Simulation summary

Formula & Case & Method & Remark & Binding energy (positive if bound) relative to a free N atom (charge +2 before and after) [eV] \\
\hline
an O vacancy with added N near the interface of amorphous SiO2 on amorphous InGaZnO4 & 3.1 Å into the amorphous InGaZnO4 from interface 2 & DFT-HSE06 & one site in one model; a lower structure may be missing; not checked against measurements & 2.13 \\